First-principles data

| Compound | Space group | Method | Remark | Result |
|---|---|---|---|---|
| AlGa₂N₂P | P3m1 | PET-OMat-S (machine-learned potential) | - | min. optical phonon freq. at Γ (imag. as negative) 95.67 cm^-1 |
| Al₃Ni₂U | P6/mmm | rMS-RPBEl | not the ground state | cell volume per atom 15 Å^3/atom |
| K2Tl3 | I4/mmm | DFT (LDA) | doubtful | DOS near EF (about ±0.2 eV) 0.336 states/eV per atom |
| KCsH₂I₄ | I422 | DFT (PBEsol) | - | min. optical phonon freq. at Γ (imag. as negative) 19.73 cm^-1; mean electronic dielectric constant ε∞ 3.491; orientationally averaged refractive index in the long-wavelength limit 1.868; Δn (ne − no) -0.278 |